Calculated properties

| formula | case | theory | remark | result |
|---|---|---|---|---|
| amorphous SiOCN with 11 at.% H (Si40O40N18C10H14 model) | one triplet O2 molecule, deepest energy well in a single cell, centered 2.92 Å from the closest atom of the undisturbed matrix, with a closest contact of 2.56 Å between O and H | r²SCAN on r²SCAN+rVV10 geometries | not checked against measurements; the glass is a bond-switching model; the search can miss sites where the gas takes an electron or reacts | E_sol (vs. free gas, < 0 if bound) -0.12 eV |
| wurtzite AlN containing 8.33 at.% boron relative to total cations | film orientation (0001), +3% biaxial strain, Al44B4N48 simulation cell, one quasi-random structure | r²SCAN+rVV10 | not checked against measurements | static dielectric tensor component ε11 = ε22 at constant strain (3 ∥ c) 9.05; εzz (static, z ∥ c) at constant strain 10.14 |
| rock-salt MgO | P-for-O substitution (PO), total spin moment of 1 μB in the 0 charge state and 0 μB in the -1 charge state | HSE06 + one-dimensional multiphonon theory | the carrier changes its orbital on the way; from an extrapolated curve; other routes probably dominate; such values missed their lab check badly, and real capture can be far faster | hole capture cross section by direct multiphonon emission at 300 K for the defect in charge state -1 1.1e-21 cm²; hole capture cross section by direct multiphonon emission at 150 K for the defect in charge state -1 6.3e-22 cm²; hole capture cross section by direct multiphonon emission at 450 K for the defect in charge state -1 4.6e-21 cm²; direct multiphonon rate coefficient for hole capture at T = 300 K into the defect with initial charge q = -1 8.4e-15 cm³/s; activation energy of the hole capture cross section near 300 K for charge state -1 0.06 eV |
| Cl⁻ coordination to the [HfCl3(H2O)5]⁺ cation in water, giving neutral [HfCl4(H2O)2] with loss of 3 H2O | - | PBE0-D3(BJ)/SMD//B3LYP-D4 with 12 explicit outer waters | the same calculation in ωB97M-V/SMD missed its lab check; the method's mean absolute error on like measurements is 2.2 log units | common logarithm of the equilibrium binding constant at 25 °C 4.7 |